First-principles data

Crystal & Space group & expt. & Functional & Remark & ΔH_f [eV per atom] \\
\hline
LaY2Cu & P4/mmm & - & vdW-DF2 & - & -0.12 \\
KBeSb & P6̄m2 & - & HSE & - & -0.30 \\
PtAl4Ga & P4/mmm & - & GGA-PBEsol & - & -0.47 \\
La₂ScInO & P4/mmm & - & GGA-PBEsol & - & -1.45 \\
ScRu2P2 & I4/mmm & - & r²SCAN-L & - & -0.91 \\
calcium carbonate & Imm2 & CaCO3 (limestone (calcite), R-3c): formation enthalpy = -1206.9 kJ/mol, or -2.5017 eV/atom (298.15 K) & BEEF-vdW & - & -2.30 \\
InZr₂Ti & P4/mmm & - & TPSS & doubtful: it includes the strain energy of another functional's geometry & -0.16 \\
PbGe5 & P63mc & - & WC & doubtful: it includes the strain energy of another functional's geometry & 0.16 \\
Al₈As₇N & F4̄3m & - & r²SCAN & - & -0.59 \\
RbK₂TaSe₄ & I4̄2m & - & AM05 & - & -1.14 \\
SrNiAuCd & R3m & - & MACE-MPA-0 (machine-learned potential) & - & -0.29 \\
Pd₅SnP & P4/mmm & - & r²SCAN+rVV10+SOC & - & -0.57 \\
CaAu₄ZnIn & I4̄m2 & - & HSE & - & -0.45 \\
ordered NbMo₂.₅W₀.₅ & I4/mmm & - & PET-MAD-S 1.6 (machine-learned potential) & - & -0.07 \\
La₃LuLi₄O₄ & I4mm & - & optPBE-vdW & - & -2.00 \\
BaSr₂NiO₄ & C2/c & - & SOGGA & - & -2.19 \\
Ta4WRu & P4/mmm & - & GGA-PBEsol & - & -0.22 \\
In₃AlN₂SbP & Cm & - & GGA-PBEsol & - & 0.01 \\
Cu3Al2 & I4/mmm & Cu3Al2 (phase not stated): formation enthalpy = -26.2 kcal/mol (298 K) & GGA-PBEsol & - & -0.21 \\
SnSi2Ge3 & P3m1 & - & PET-OMat-S (machine-learned potential) & - & 0.09 \\
Nb₄VC₂N₃ & P6̄m2 & - & mBEEF & - & -0.79 \\
CoNiZn₂ & P4/mmm & - & HSE & - & 0.05 \\
TiSnTe4 & I-4 & - & PET-OMAD-S (machine-learned potential) & - & -0.18 \\
NbTi₃Si₂Ge₂ & Pmmm & - & MACE-MPA-0 (machine-learned potential) & - & -0.44 \\
PbCdSn₂Se₄ & P2/m & - & WC & doubtful: it includes the strain energy of another functional's geometry & -0.45 \\
Sr₂Ag₂SeTeF₂ & P4mm & - & r²SCAN & - & -2.21 \\
ordered Mg₀.₂₅Hg₀.₅Zn₀.₂₅Te & P4̄m2 & - & MS-B86bl & - & -0.43 \\
Ba₂Cu₂Cd₂S₅ & C2/m & - & AM05 & doubtful: it includes the strain energy of another functional's geometry & -0.99 \\
BaGa₂Po₄ & I422 & - & MS0 & doubtful: it includes the strain energy of another functional's geometry & -0.54 \\
LaRh₂B₂N & I4/mmm & - & BLYP & doubtful: it includes the strain energy of another functional's geometry & -0.99 \\
Mg2Cd2HgS5 & Imm2 & - & r²SCAN & - & -1.04 \\
LiSi₂P₃ & Imm2 & - & GGA-PBEsol & - & -0.30 \\